crystal	system	theory	remark	result
the reaction N2H4* → NH2NH* + H* on Mo(110) precovered with 1.7 (Cp) per nm²	1.75 nm² cell	rev-vdW-DF2	not checked against measurements	ΔrE for separately adsorbed species -1.30 eV
the reaction CH3C(C)C(C)CH* → CH3CC* + CHCC* on Ru(10-11)	-	optB88-vdW//rev-vdW-DF2	not checked against measurements	ΔrE for separately adsorbed species -0.39 eV
α-cristobalite SiO2(101) with 4.9 single silanols per nm²	etch step (*O)2TiF2 + HF(g) + H2O(g) → (*O)TiF3 + *OH + H2O(g) (HF breaking the Ti-O back bond, with H2O as the proton's relay; once the site has reacted with 1 HF; Ti in place of the reacting Si atom; the site also has a dative bond to *OH), 1.63 nm² cell	rev-vdW-DF2//r²SCAN+rVV10	not checked against measurements; other bonds change too	reaction energy from separated reactants to separated products at the most favorable site found -0.48 eV